Compound  Functional  Remark  Result
CH3CCN(CH3)CH3* → N(CH3)2* + CH3CC* on Al/Ni-terminated NiAl(110)  rev-vdW-DF2  this method missed its lab check  activation barrier relative to the adsorbed reactant 0.58 eV; ETS − E(gas-phase reactant) -1.69 eV
the reaction CHC* → C2* + H* on Mo/N-terminated β-Mo2N(001)  RPBE//rev-vdW-DF2  -  activation barrier relative to the adsorbed reactant 1.14 eV